Simulation summary

Crystal	System	Method	Remark	Result
bare TiN(100)	ordered monolayer of the alkyne C14H26 (R-C≡CH → RCC* + ½ H2, R = dodecyl), 3.2 molecules per nm², 2 per cell	rev-vdW-DF2	this kind of calculation missed its lab check; such tilts were far too large	average tail tilt angle from the surface normal 57 deg
Cl atom elimination from ZnClI upon gas-phase electron capture to leave the ZnI⁻ anion	-	ωB97M-V//ωB97X-D3(BJ)	not checked against measurements	thermodynamic threshold energy at 0 K 2.00 eV
reaction MoO2(CH3C(O)CHC(CH2)O)(acac)* → MoO2(acac)* + CH3C(O)CHC(CH2)O* on Mo(111)	acac: acetylacetonate	RPBE//rev-vdW-DF2	-	forward activation barrier from the adsorbed reactant 0.47 eV
diamond cubic elemental silicon	Fe interstitial next to a substitutional B atom (Fe_i–B_Si), charge 0, spin 3/2, about C3v symmetry, nucleus: Si with 1 B at 2.13 Å, 3 Si at 2.37 to 2.47 Å and 1 Fe at 2.56 Å, 2.56 Å from the atom with the most spin, mean of 3 alike	PBEsol on HSE06 geometries	-	site spin magnetisation (Voronoi-cell integration) 0.024 electrons